Compound, Case, Functional, Remark, Heat of reaction at 298 K (ΔH) [eV]
overall reaction MoO2Cl2 (g) + 5Si2Cl6 (g) + 2H2 (g) → MoSi2 (s) + 8SiCl4 (g) + 2H2O (g), -, ωB97M(2) with measured sublimation enthalpies and rev-vdW-DF2's formation energy of the solid, the same calculation in ωB97M-V missed its lab check, -4.24
overall deposition reaction RhF6(g) + 2 (CH3)2NNH2(g) → Rh(s) + 2 CH3NCH2(g) + N2(g) + 6 HF(g), -, CCSD(T) with measured sublimation enthalpies, -, -10.76
reaction Cu(acac)2(g) + 2 Al(CH3)3(g) → Cu(s) + 2 Al(acac)(CH3)2(g) + 2 CH3(g), acac: acetylacetonate, ωB97M(2) with measured sublimation enthalpies, the same calculation in ωB97M-V missed its lab check, -1.70
the reaction Ni(tmeda)Cl2(g) + 5/3 Al(CH3)3(g) → NiAl(s) + 2/3 AlCl3(g) + tmeda(g) + 5/2 C2H4(g) + 5/2 H2(g), tmeda: tetramethylethylenediamine, CCSD(T) with measured sublimation enthalpies and rev-vdW-DF2's formation energy of the solid, -, 0.41
the reaction Co(CO)3(NO)(g) + O3(g) → Co(s) + 3 CO2(g) + NO(g), -, ωB97M-V with measured sublimation enthalpies, this method missed its lab check, -10.07
reaction 1/2 [ScCl3]2(g) + SiCl4(g) + 7/2 H2(g) → ScSi(s) + 7 HCl(g), -, CCSD(T) with measured sublimation enthalpies and rev-vdW-DF2's formation energy of the solid, -, 6.53
the reaction Ir(C2H4)2(acac)(g) + 2 N2H4(g) → Ir(s) + 3/2 C2H4(g) + 4 HCN(g) + 2 CO(g) + 13/2 H2(g), acac: acetylacetonate, ωB97M(2) with measured sublimation enthalpies, the same calculation in ωB97M-V missed its lab check, 5.34
reaction Ru(CH2CHCHCH2)(PhEt)(g) + 32/3 O3(g) → Ru(s) + 12 CO2(g) + 8 H2O(g), PhEt: ethylbenzene, CCSD(T) with measured sublimation enthalpies, -, -87.36